Computed values

With r2SCAN+rVV10, we obtain for the band of the rock of CH3 bonded to Si (the 3rd highest in wavenumber of 3 such; one mode per cell) at the reacting site before the step O-SiMe3* + [AlMe2(OiPr)]2 → O-Al2Me3(OiPr)2* + SiMe4 (earlier: SiMe3(NMe2) binds at O-H and loses NMe2 as HNMe2) on (101) surface of α-cristobalite SiO2 with 4.9 Q³ silanols/nm² (lateral cell size 1.6 nm²) (remark: not checked against measurements; less sure, as it couples to atoms that were held) an IR intensity per cell with the field normal to the surface of 0.0 km/mol.

With r2SCAN+rVV10, we obtain for the band of the Si-H stretch of SiH bonded to three Si (2 modes per cell) beside the reacting site before the step SiH2Cl2(g) → SiHCl2* + H* (at two neighbouring top atoms (bare Si and bare Si)) on Si(111) surface with all other sites capped by H (lateral cell size 1.2 nm²) (remark: not checked against measurements) an IR intensity per cell with the field normal to the surface of 29 km/mol.

Calculations on the band of the bend of OH bonded to two Hf (the 3rd highest in wavenumber of 7 such; one mode per cell) at the reacting site after the step O-HfCl3* + H2O → O-HfCl2(OH)* + HCl (earlier: HfCl4 binds at O-H and loses Cl as HCl) on a-HfO2 surface at a coverage of 6.7 OH/nm² (lateral cell size 1.2 nm²) with PBEsol (remark: not checked against measurements; one small patch, and a learned potential made the glass; the product may have lower forms; rough, from few k-points) yield an in-plane IR intensity per cell (x + y) of 190 km/mol.

Calculations on the band of the rock of CH3 bonded to Al (mixed with the rock of CH3 bonded to Al and Mo; the higher in wavenumber of 2 such; one mode per cell) at the reacting site after the step AlMe3 → AlMe2* + Me* on bare molybdenum (110) substrate (lateral cell size 1.1 nm²) with rev-vdW-DF2 (remark: not checked against measurements; the product may have lower forms) yield an IR intensity per cell with the field normal to the surface of 11 km/mol.